Calculated properties

monoclinic Zn$_2$MgO$_3$ in Cm
functional: SevenNet-l3i5 (machine-learned potential)
formation energy: -1.83 eV/atom

trigonal GaIn$_3$Se$_2$TeS in P31m
functional: PBE+D3(BJ)
hole mass (harmonic mean over directions): 0.159 m_e
energy of mixing from In3GaSe2S2 and In3GaSe2Te2 in the P3m1 structure: -1.519 meV/atom

ScIn3O6 in Pc
functional: SCAN
volume: 12.1 Å³/atom

NiPtCoMn, (110)-oriented film, about 8 Å thick, orientation given in the ordered crystal's axes, with tungsten in place of the outermost manganese
functional: PBE
density of states within about 0.2 eV of the Fermi level: 1.133 states/eV per atom
spin polarisation near the Fermi level: -31.09 %
largest spin moment on one atom: 2.777 μB